Calculated properties

formula, space group, case, measured, functional, remark, result
RuV8, I4/mmm, "(101) surface plane, 5.6 Å thin film", -, HISS, -, computed band gap 0.00 eV
ZnRh2Y2, Immm, "(010) surface plane, 11.6 Å thin film", -, HSE03, -, density of states within about 0.2 eV of the Fermi level 0.416 states/eV per atom
Mo3Nb5, P4/mmm, "(110) surface plane, 6.8 Å thin film", -, GGA-PBEsol, doubtful, density of states within about 0.2 eV of the Fermi level 1.002 states/eV per atom
VLuO3, Pnma, "(001) surface plane, 7.7 Å thin film", -, HSE06, doubtful, electron affinity 2.31 eV
molybdenum triselenide (MoSe3), Cmcm, -, -, rVV10, -, energy of formation -0.03 eV/atom
V3Mn3Si2, Pn-3m, -, -, MACE-MPA-0 (machine-learned potential), -, volume 11.7 Å³/atom
BaCaN4, C2, "neutral Ca vacancy, 24-atom cell, from the pure elements", -, r²SCAN, -, defect formation energy 3.02 eV
FeCo3Ni4, R3m, -, -, GGA-PBEsol, -, transverse speed of sound in a polycrystal 3.222 km/s; elastic Debye temperature 490.6 K
K3F2Br, Immm, "(100) surface, 4.3 Å film", -, GGA-PBEsol, -, computed band gap 4.24 eV
ZrTaO4, P21/c, "(001) surface, 7.9 Å film", -, HSE06, doubtful: it includes the strain energy of another functional's geometry, surface energy 1.32 J/m2
Al4CoRh3, P4/mmm, "Pb incorporated on the Al sublattice (Pb_Al) (8-fold site), on 1 of 16 sublattice sites", -, optB86b-vdW, doubtful, net spin moment of the cell 1.552 μB
ordered Si0.5Ge0.125Sn0.375, Cm, -, -, r²SCAN, -, lattice constant a 7.188 Å; lattice constant b 4.152 Å; lattice constant c 13.76 Å; density 4.377 g/cm³; mean distance to the nearest neighbour 2.475 Å; mean distance from Ge to its 4 nearest neighbours 2.601 Å
AuCsSe2S, C2/c, "(001) surface plane, 3.5 Å thin film", -, LDA, doubtful: it includes the strain energy of another functional's geometry, surface energy 0.18 J/m2
Sn4MoNb, I4/mcm, "Bi incorporated on the Sn sublattice (Bi_Sn), on 1 of 16 sublattice sites", -, r²SCAN+SOC, -, density of states within about 0.4 eV of the Fermi level 0.557 states/eV per atom
palladium sulfide (PdS), P63/mmc, -, PdS (P42/m): density 6.7 g/cm³ (300 K), r²SCAN, -, lattice constant a 3.600 Å; lattice constant c 5.782 Å; density 7.086 g/cm³; mean distance to the nearest neighbour 2.532 Å; mean distance from S to its 6 nearest neighbours 2.532 Å
A15 V3Ge, Pm-3n, "Pd incorporated on the Ge sublattice (Pd_Ge), on 1 of 8 sublattice sites", -, r²SCAN, -, density of states within about 0.4 eV of the Fermi level 1.085 states/eV per atom
La2CaSe4, P2/m, "neutral interstitial H (H_i), 28-atom supercell, referenced to the pure elements", -, PET-OMat-S (machine-learned potential), -, defect formation energy 0.90 eV
MnSc2MgO6, R-3, "(11-20) surface plane, 7.9 Å thin film", -, r²SCAN+rVV10, doubtful: it includes the strain energy of another functional's geometry, surface energy 1.64 J/m2
SrGe2As2, -, "neutral Sr vacancy in a sheet, 35-atom cell, from the pure elements", -, MACE-MPA-0 (machine-learned potential), -, defect formation energy 1.74 eV
AlV2N, P63/mmc, "(11-20) surface plane, 4.3 Å thin film", -, GGA-PBEsol, -, surface energy 2.55 J/m2
LiMoOsAl, F-43m, "(110) surface, 6.4 Å film", -, GGA-PBEsol, -, density of states within about 0.2 eV of the Fermi level 0.926 states/eV per atom
Sr2MgZn, R3m, "Cu substituting for Mg, 1 in 7", -, GGA-PBEsol, -, density of states within about 0.4 eV of the Fermi level 0.935 states/eV per atom
W3Ta5, P4/mmm, "Pb incorporated on the Ta sublattice (Pb_Ta) (site 3 of 3), on 1 of 20 sublattice sites", -, GGA-PBEsol, -, substitution energy 2.29 eV
InSbCl6, P312, "neutral Cl vacancy (V_Cl), 24-atom supercell, referenced to the pure elements", -, r²SCAN+D3(BJ), -, defect formation energy 2.81 eV